Formula & Symmetry & Case & Functional & Remark & net μ$_{spin}$ per cell [μB] & Largest on-site spin moment [μB] \\
\hline
cubic Ba$_2$LaFeO$_6$ & Fm-3m & K$_{Ba}$, 1 in 8 & DFT-r2SCAN & not the ground state & 13 & 2.524 \\
chalcopyrite-type ZnGeP$_2$ & - & Ag$_{Ge}$, 1 in 8 & DFT-r2SCAN & doubtful: the moment doesn't fit the electron count, so bands are partly filled on this k-mesh & 0.873 & 0.084 \\
orthorhombic Ba$_2$HfOS$_3$ & Immm & P$_{S}$ (next to 1 Hf), 1 in 15 & DFT-PBEsol & - & 1 & 0.499 \\
orthorhombic MgVO$_3$ & Cmcm & Ti$_{V}$, 1 in 6 & r2SCAN+rVV10 & - & 5 & 0.788 \\